formula  space group  case  method  remark  result
Fe₈MnPt  Cmmm  -  HLE17  -  density of states within about 0.2 eV of the Fermi level 0.682 states/eV per atom; spin polarisation near the Fermi level -72.53 %; largest spin moment on one atom 3.796 μB
Co5Cu  P2/m  +1.5% biaxial strain in the (010) plane  DFT (PBEsol)  -  longest distance from Co to its first shell of neighbours 2.521 Å; strain normal to the (010) plane -1.006 %
N₂Se₂Sr₅  C2/m  -  MACE-MPA-0 (machine-learned potential)  without LO-TO splitting  top optical phonon 318 cm⁻¹
BaSr3SeTe3  Amm2  -2% biaxial strain in the (010) plane  mTASK  doubtful  mean electron mass 0.37 electron masses
As₃GaIn₇Sb₅  P3m1  -  M06-2X  doubtful  calculated smallest direct gap 1.612 eV
NiPd₄Ru  Amm2  -  PET-OMat-S (machine-learned potential)  -  energy of formation 0.13 eV per atom
RbKSc2S4  P-6m2  -  DFT (r2SCAN)  -  energy of formation -2.02 eV per atom
Mn2Fe3Pt2Ni  Pmm2  -  PBEsol+DMFT  not the ground state  largest lasting moment of a d shell in the paramagnet 3.730 μB; largest instantaneous moment of a d shell 3.864 μB
GeLi₃  Fm3̄m  -  MACE-MPA-0 (machine-learned potential)  -  volume 15.1 Å³ per atom
Cs2PbClI3  Immm  -  PET-OMat-S (machine-learned potential)  -  volume 51.7 Å³ per atom
PbSe₅Sn₄  I4/m  uniaxial strain ε = +1.2% along [100]  SG4  -  volume 26.7 Å³ per atom
stannite Cu₂MgS₄Sn  -  -  DFT (r2SCAN)  -  lattice constant a 5.518 Å; lattice constant c 10.81 Å; density 4.019 g/cm³; mean distance to the nearest neighbour 2.342 Å